## CaLaCrTiO6 in P2_1, no. 4
HSE06, on the structure from r2SCAN+U, of the electrons alone, at long wavelengths results
real part of the refractive index: 2.234
linear birefringence: 0.034

## RbGdZnO3 in Cmcm, no. 63
HSE06, on the structure from r2SCAN, of the electrons alone, at long wavelengths results
real part of the refractive index: 1.784
linear birefringence: 0.194

## ZrSi2O6 in C2/c, no. 15
r2SCANh, of the electrons alone, at long wavelengths results
real part of the refractive index: 1.692
linear birefringence: 0.048

## Rh2O3 in R-3c, no. 167
PBEsol, of the electrons alone, at long wavelengths results
real part of the refractive index: 4.427
linear birefringence: 0.270